{"compound": "beta-silicon nitride", "system": "C–C complex (CN–CSi), lowest-energy configuration for each charge state", "method": "HSE06", "remark": "the supercell may bias an open shell's anisotropy; its two charges lie on unlike sites or axes; not checked against measurements", "(0/-1) charge transition level above the VBM at -1.5% hydrostatic volume change [eV]": 2.399, "(0/-1) charge transition level above the VBM at +1.5% hydrostatic volume change [eV]": 2.110, "Fermi level above EV at which the stable charge state changes between 0 and -1, with -2% biaxial strain in the (001) plane [eV]": 2.619, "Fermi level above EV at which the stable charge state changes between 0 and -1, with +2% biaxial strain in the (001) plane [eV]": 1.853, "Fermi level above EV at which the stable charge state changes between 0 and -1, for the lowest-energy defect orientation at -1% strain under uniaxial stress along [100] [eV]": 2.264, "Fermi level above EV at which the stable charge state changes between 0 and -1, for the lowest-energy defect orientation at +1% strain under uniaxial stress along [100] [eV]": 2.165}
{"compound": "tetragonal rutile stannic oxide", "system": "Al–In complex (AlSn–InSn), lowest-energy configuration for each charge state", "method": "HSE06", "remark": "the pair may not be bound; the supercell may bias an open shell's anisotropy; not checked against measurements", "(-1/-2) charge transition level above the VBM at -1.5% hydrostatic volume change [eV]": 1.424, "(-1/-2) charge transition level above the VBM at +1.5% hydrostatic volume change [eV]": 1.411, "Fermi level above EV at which the stable charge state changes between -1 and -2, with -2% biaxial strain in the (001) plane [eV]": 1.428, "Fermi level above EV at which the stable charge state changes between -1 and -2, with +2% biaxial strain in the (001) plane [eV]": 1.402, "defect level E(-1/-2) − Ev, uniaxially stressed along [100] to -1% strain [eV]": 1.422, "defect level E(-1/-2) − Ev, uniaxially stressed along [100] to +1% strain [eV]": 1.420}
{"compound": "wurtzite aluminum nitride", "space_group": "P63mc", "system": "S–Zn complex (SN–ZnAl), lowest-energy configuration for each charge state", "method": "HSE06", "remark": "not checked against measurements", "(+1/0) charge transition level above the VBM at -1.5% hydrostatic volume change [eV]": 0.333, "(+1/0) charge transition level above the VBM at +1.5% hydrostatic volume change [eV]": 0.348, "Fermi level above EV at which the stable charge state changes between +1 and 0, with -2% biaxial strain in the (001) plane [eV]": 0.358, "Fermi level above EV at which the stable charge state changes between +1 and 0, with +2% biaxial strain in the (001) plane [eV]": 0.294, "Fermi level above EV at which the stable charge state changes between +1 and 0, for the lowest-energy defect orientation at -1% strain under uniaxial stress along [100] [eV]": 0.351, "Fermi level above EV at which the stable charge state changes between +1 and 0, for the lowest-energy defect orientation at +1% strain under uniaxial stress along [100] [eV]": 0.334}
{"compound": "wurtzite gallium(III) nitride", "system": "Fe–O complex (FeGa–ON), lowest-energy configuration for each charge state", "method": "HSE06", "remark": "not checked against measurements", "(+1/0) charge transition level above the VBM at -1.5% hydrostatic volume change [eV]": 1.940, "(+1/0) charge transition level above the VBM at +1.5% hydrostatic volume change [eV]": 1.892, "Fermi level above EV at which the stable charge state changes between +1 and 0, with -2% biaxial strain in the (001) plane [eV]": 1.883, "Fermi level above EV at which the stable charge state changes between +1 and 0, with +2% biaxial strain in the (001) plane [eV]": 1.782, "Fermi level above EV at which the stable charge state changes between +1 and 0, for the lowest-energy defect orientation at -1% strain under uniaxial stress along [100] [eV]": 1.882, "Fermi level above EV at which the stable charge state changes between +1 and 0, for the lowest-energy defect orientation at +1% strain under uniaxial stress along [100] [eV]": 1.882}
{"compound": "zinc-blende ZnSe", "space_group": "F-43m", "system": "vacancy of Se next to a vacancy of Se, in its lowest form at each charge", "method": "HSE06", "remark": "it may have changed its form; not checked against measurements", "(+2/0) charge transition level above the VBM at -1.5% hydrostatic volume change [eV]": 1.433}
{"compound": "α-quartz SiO2", "space_group": "P3221", "system": "Sn on Si's site next to a vacancy of O, in its lowest form at each charge", "method": "HSE06", "remark": "the supercell may bias an open shell's anisotropy; not checked against measurements", "(0/-1) charge transition level above the VBM at -1.5% hydrostatic volume change [eV]": 6.410, "(0/-1) charge transition level above the VBM at +1.5% hydrostatic volume change [eV]": 6.359, "Fermi level above EV at which the stable charge state changes between 0 and -1, with -2% biaxial strain in the (001) plane [eV]": 6.452, "Fermi level above EV at which the stable charge state changes between 0 and -1, with +2% biaxial strain in the (001) plane [eV]": 6.305, "Fermi level above EV at which the stable charge state changes between 0 and -1, for the lowest-energy defect orientation at -1% strain under uniaxial stress along [100] [eV]": 6.391, "Fermi level above EV at which the stable charge state changes between 0 and -1, for the lowest-energy defect orientation at +1% strain under uniaxial stress along [100] [eV]": 6.343}
{"compound": "4H-silicon carbide", "system": "defect pair of substitutional B on the C site and substitutional vanadium on the Si site, lowest-energy configuration for each charge state", "method": "HSE06", "remark": "the pair may not be bound; not checked against measurements", "(-1/-2) charge transition level above the VBM at -1.5% hydrostatic volume change [eV]": 2.947, "(-1/-2) charge transition level above the VBM at +1.5% hydrostatic volume change [eV]": 2.834, "Fermi level above EV at which the stable charge state changes between -1 and -2, with -2% biaxial strain in the (001) plane [eV]": 2.966, "Fermi level above EV at which the stable charge state changes between -1 and -2, with +2% biaxial strain in the (001) plane [eV]": 2.642, "Fermi level above EV at which the stable charge state changes between -1 and -2, for the lowest-energy defect orientation at -1% strain under uniaxial stress along [100] [eV]": 2.864, "Fermi level above EV at which the stable charge state changes between -1 and -2, for the lowest-energy defect orientation at +1% strain under uniaxial stress along [100] [eV]": 2.829}
{"compound": "alpha-Al2O3", "space_group": "R-3c", "system": "interstitial Rh, in its lowest form at each charge", "method": "HSE06", "remark": "the supercell may bias an open shell's anisotropy; not checked against measurements", "(+3/+2) charge transition level above the VBM at -1.5% hydrostatic volume change [eV]": 3.319, "(+3/+2) charge transition level above the VBM at +1.5% hydrostatic volume change [eV]": 3.393, "Fermi level above EV at which the stable charge state changes between +3 and +2, with -2% biaxial strain in the (001) plane [eV]": 3.461, "Fermi level above EV at which the stable charge state changes between +3 and +2, with +2% biaxial strain in the (001) plane [eV]": 3.047, "Fermi level above EV at which the stable charge state changes between +3 and +2, for the lowest-energy defect orientation at -1% strain under uniaxial stress along [100] [eV]": 3.358, "Fermi level above EV at which the stable charge state changes between +3 and +2, for the lowest-energy defect orientation at +1% strain under uniaxial stress along [100] [eV]": 3.273}
{"compound": "zircon-type ZrSiO4", "system": "Y–Y complex (YZr–YZr), lowest-energy configuration for each charge state", "method": "HSE06", "remark": "the pair may not be bound; the supercell may bias an open shell's anisotropy; not checked against measurements", "(-1/-2) charge transition level above the VBM at -1.5% hydrostatic volume change [eV]": 0.765, "(-1/-2) charge transition level above the VBM at +1.5% hydrostatic volume change [eV]": 0.755, "Fermi level above EV at which the stable charge state changes between -1 and -2, with -2% biaxial strain in the (001) plane [eV]": 0.748, "Fermi level above EV at which the stable charge state changes between -1 and -2, with +2% biaxial strain in the (001) plane [eV]": 0.781, "Fermi level above EV at which the stable charge state changes between -1 and -2, for the lowest-energy defect orientation at -1% strain under uniaxial stress along [100] [eV]": 0.770, "Fermi level above EV at which the stable charge state changes between -1 and -2, for the lowest-energy defect orientation at +1% strain under uniaxial stress along [100] [eV]": 0.786}
{"compound": "zincite (zinc(II) oxide)", "system": "Ag–vacancy complex (AgZn–VZn), lowest-energy configuration for each charge state", "method": "HSE06", "remark": "not checked against measurements", "(0/-1) charge transition level above the VBM at -1.5% hydrostatic volume change [eV]": 0.696, "(0/-1) charge transition level above the VBM at +1.5% hydrostatic volume change [eV]": 0.743, "Fermi level above EV at which the stable charge state changes between 0 and -1, with -2% biaxial strain in the (001) plane [eV]": 0.667, "Fermi level above EV at which the stable charge state changes between 0 and -1, with +2% biaxial strain in the (001) plane [eV]": 0.756, "Fermi level above EV at which the stable charge state changes between 0 and -1, for the lowest-energy defect orientation at -1% strain under uniaxial stress along [100] [eV]": 0.695, "Fermi level above EV at which the stable charge state changes between 0 and -1, for the lowest-energy defect orientation at +1% strain under uniaxial stress along [100] [eV]": 0.708}
{"compound": "zinc-blende aluminum arsenide", "space_group": "F-43m", "system": "Be–vacancy complex (BeAl–VAs), lowest-energy configuration for each charge state", "method": "HSE06", "remark": "not checked against measurements", "(0/-1) charge transition level above the VBM at -1.5% hydrostatic volume change [eV]": 1.708, "(0/-1) charge transition level above the VBM at +1.5% hydrostatic volume change [eV]": 1.759, "defect level (0/-1) above Ev with +2% biaxial strain in the (001) plane, in the energetically preferred orientation [eV]": 1.569, "Fermi level above EV at which the stable charge state changes between 0 and -1, for the lowest-energy defect orientation at +1% strain under uniaxial stress along [110] [eV]": 1.701}
{"compound": "ordered Hf0.5Zr0.5O2", "space_group": "Pc", "system": "Ga–H complex (Ga(Hf)–H(i)), ordered alloy, lowest-energy configuration for each charge state", "method": "HSE06", "remark": "not checked against measurements", "(0/-2) charge transition level above the VBM at -1.5% hydrostatic volume change [eV]": 4.339, "(0/-2) charge transition level above the VBM at +1.5% hydrostatic volume change [eV]": 4.300, "Fermi level above EV at which the stable charge state changes between 0 and -2, with -2% biaxial strain in the (001) plane [eV]": 4.355, "Fermi level above EV at which the stable charge state changes between 0 and -2, with +2% biaxial strain in the (001) plane [eV]": 4.268, "defect level E(0/-2) − Ev, uniaxially stressed along [100] to -1% strain [eV]": 4.272, "defect level E(0/-2) − Ev, uniaxially stressed along [100] to +1% strain [eV]": 4.360}
{"compound": "c-silicon", "system": "Se–Ni complex (Se(Si)–Ni(i)), lowest-energy configuration for each charge state", "method": "HSE06", "(+2/+1) charge transition level above the VBM at -1.5% hydrostatic volume change [eV]": 0.452, "(+2/+1) charge transition level above the VBM at +1.5% hydrostatic volume change [eV]": 0.467, "defect level (+2/+1) above Ev with -2% biaxial strain in the (001) plane, in the energetically preferred orientation [eV]": 0.289, "defect level (+2/+1) above Ev with +2% biaxial strain in the (001) plane, in the energetically preferred orientation [eV]": 0.268, "Fermi level above EV at which the stable charge state changes between +2 and +1, for the lowest-energy defect orientation at -1% strain under uniaxial stress along [110] [eV]": 0.366, "Fermi level above EV at which the stable charge state changes between +2 and +1, for the lowest-energy defect orientation at +1% strain under uniaxial stress along [110] [eV]": 0.417}
{"compound": "rhombohedral perovskite lanthanum aluminum oxide", "system": "substitutional Sr on the La site (SrLa), lowest-energy configuration for each charge state", "method": "HSE06", "remark": "rough, as the host's stress is far from linear; the supercell may bias an open shell's anisotropy; not checked against measurements", "(+1/0) charge transition level above the VBM at -1.5% hydrostatic volume change [eV]": 0.087, "(+1/0) charge transition level above the VBM at +1.5% hydrostatic volume change [eV]": 0.115, "Fermi level above EV at which the stable charge state changes between +1 and 0, with +2% biaxial strain in the (001) plane [eV]": 0.120, "Fermi level above EV at which the stable charge state changes between +1 and 0, for the lowest-energy defect orientation at -1% strain under uniaxial stress along [100] [eV]": 0.051, "Fermi level above EV at which the stable charge state changes between +1 and 0, for the lowest-energy defect orientation at +1% strain under uniaxial stress along [100] [eV]": 0.064}
{"compound": "monoclinic zirconium oxide", "space_group": "P21/c", "system": "La–H complex (La(Zr)–H(i)), lowest-energy configuration for each charge state", "method": "HSE06", "remark": "not checked against measurements", "(0/-2) charge transition level above the VBM at -1.5% hydrostatic volume change [eV]": 4.146, "(0/-2) charge transition level above the VBM at +1.5% hydrostatic volume change [eV]": 4.192, "Fermi level above EV at which the stable charge state changes between 0 and -2, with +2% biaxial strain in the (001) plane [eV]": 4.181, "defect level E(0/-2) − Ev, uniaxially stressed along [100] to -1% strain [eV]": 4.159, "defect level E(0/-2) − Ev, uniaxially stressed along [100] to +1% strain [eV]": 4.160}
{"compound": "magnesia", "space_group": "Fm-3m", "system": "Ga–Ti complex (GaMg–TiMg), lowest-energy configuration for each charge state", "method": "HSE06", "remark": "the supercell may bias an open shell's anisotropy; not checked against measurements", "(+1/-1) charge transition level above the VBM at -1.5% hydrostatic volume change [eV]": 5.678, "(+1/-1) charge transition level above the VBM at +1.5% hydrostatic volume change [eV]": 5.472, "defect level (+1/-1) above Ev with -2% biaxial strain in the (001) plane, in the energetically preferred orientation [eV]": 5.713, "defect level (+1/-1) above Ev with +2% biaxial strain in the (001) plane, in the energetically preferred orientation [eV]": 5.356, "Fermi level above EV at which the stable charge state changes between +1 and -1, for the lowest-energy defect orientation at -1% strain under uniaxial stress along [110] [eV]": 5.564, "Fermi level above EV at which the stable charge state changes between +1 and -1, for the lowest-energy defect orientation at +1% strain under uniaxial stress along [110] [eV]": 5.479}
{"compound": "argutite (germanium oxide)", "system": "Ga–Si complex (GaGe–SiGe), lowest-energy configuration for each charge state", "method": "HSE06", "remark": "the supercell may bias an open shell's anisotropy; not checked against measurements", "(0/-1) charge transition level above the VBM at -1.5% hydrostatic volume change [eV]": 0.317, "(0/-1) charge transition level above the VBM at +1.5% hydrostatic volume change [eV]": 0.356, "Fermi level above EV at which the stable charge state changes between 0 and -1, with -2% biaxial strain in the (001) plane [eV]": 0.315, "Fermi level above EV at which the stable charge state changes between 0 and -1, with +2% biaxial strain in the (001) plane [eV]": 0.379, "defect level E(0/-1) − Ev, uniaxially stressed along [100] to -1% strain [eV]": 0.339, "defect level E(0/-1) − Ev, uniaxially stressed along [100] to +1% strain [eV]": 0.346}
{"compound": "zinc-blende gallium(III) arsenide", "system": "substitutional Hf on the Ga site (HfGa), lowest-energy configuration for each charge state", "method": "HSE06", "(+1/0) charge transition level above the VBM at -1.5% hydrostatic volume change [eV]": 1.279, "defect level (+1/0) above Ev with -2% biaxial strain in the (001) plane, in the energetically preferred orientation [eV]": 1.130, "Fermi level above EV at which the stable charge state changes between +1 and 0, for the lowest-energy defect orientation at -1% strain under uniaxial stress along [110] [eV]": 1.208}
{"compound": "beta-gallia", "system": "In–vacancy complex (InGa–VO), lowest-energy configuration for each charge state", "method": "HSE06", "remark": "the pair may not be bound; its two charges lie on unlike sites or axes; not checked against measurements", "(+2/0) charge transition level above the VBM at -1.5% hydrostatic volume change [eV]": 2.532, "(+2/0) charge transition level above the VBM at +1.5% hydrostatic volume change [eV]": 2.681, "Fermi level above EV at which the stable charge state changes between +2 and 0, with -2% biaxial strain in the (001) plane [eV]": 2.483, "Fermi level above EV at which the stable charge state changes between +2 and 0, with +2% biaxial strain in the (001) plane [eV]": 2.670, "defect level E(+2/0) − Ev, uniaxially stressed along [100] to -1% strain [eV]": 2.635, "defect level E(+2/0) − Ev, uniaxially stressed along [100] to +1% strain [eV]": 2.578}
{"compound": "monoclinic hafnium dioxide", "system": "Y–H complex (Y(Hf)–H(i)), lowest-energy configuration for each charge state", "method": "HSE06", "remark": "the supercell may bias an open shell's anisotropy; not checked against measurements", "(+1/0) charge transition level above the VBM at -1.5% hydrostatic volume change [eV]": 0.296, "(+1/0) charge transition level above the VBM at +1.5% hydrostatic volume change [eV]": 0.305, "Fermi level above EV at which the stable charge state changes between +1 and 0, with -2% biaxial strain in the (001) plane [eV]": 0.316, "Fermi level above EV at which the stable charge state changes between +1 and 0, with +2% biaxial strain in the (001) plane [eV]": 0.326, "defect level E(+1/0) − Ev, uniaxially stressed along [100] to -1% strain [eV]": 0.303, "defect level E(+1/0) − Ev, uniaxially stressed along [100] to +1% strain [eV]": 0.281}
{"compound": "Si2N2O", "space_group": "Cmc21", "system": "P on Si's site next to P on Si's site, in its lowest form at each charge", "method": "HSE06", "remark": "not checked against measurements", "(0/-2) charge transition level above the VBM at -1.5% hydrostatic volume change [eV]": 5.538, "(0/-2) charge transition level above the VBM at +1.5% hydrostatic volume change [eV]": 5.381, "Fermi level above EV at which the stable charge state changes between 0 and -2, with -2% biaxial strain in the (001) plane [eV]": 5.613, "Fermi level above EV at which the stable charge state changes between 0 and -2, with +2% biaxial strain in the (001) plane [eV]": 5.322, "defect level E(0/-2) − Ev, uniaxially stressed along [100] to -1% strain [eV]": 5.500, "defect level E(0/-2) − Ev, uniaxially stressed along [100] to +1% strain [eV]": 5.414}
{"compound": "fluorite calcium fluoride", "system": "La–vacancy complex (LaCa–VF), lowest-energy configuration for each charge state", "method": "HSE06", "remark": "the supercell may bias an open shell's anisotropy; not checked against measurements", "(0/-1) charge transition level above the VBM at -1.5% hydrostatic volume change [eV]": 8.915, "(0/-1) charge transition level above the VBM at +1.5% hydrostatic volume change [eV]": 8.824, "defect level (0/-1) above Ev with -2% biaxial strain in the (001) plane, in the energetically preferred orientation [eV]": 8.875, "defect level (0/-1) above Ev with +2% biaxial strain in the (001) plane, in the energetically preferred orientation [eV]": 8.653, "Fermi level above EV at which the stable charge state changes between 0 and -1, for the lowest-energy defect orientation at -1% strain under uniaxial stress along [110] [eV]": 8.874, "Fermi level above EV at which the stable charge state changes between 0 and -1, for the lowest-energy defect orientation at +1% strain under uniaxial stress along [110] [eV]": 8.846}